Calculated properties

* Σ7 (321)[-111] symmetric tilt grain boundary in rock-salt ZrN: r2SCAN meta-GGA shortest N-N distance 2.67 Å, shortest N-Zr distance 2.14 Å, shortest Zr-Zr distance 2.77 Å
* (30-31) twin interface in WC-type TaN: r2SCAN meta-GGA shortest N-N distance 2.49 Å, shortest N-Ta distance 2.07 Å, shortest Ta-Ta distance 2.87 Å
* Σ7 (111) twist grain boundary in rock-salt TiN: r2SCAN meta-GGA shortest N-N distance 2.68 Å, shortest N-Ti distance 1.88 Å, shortest Ti-Ti distance 2.71 Å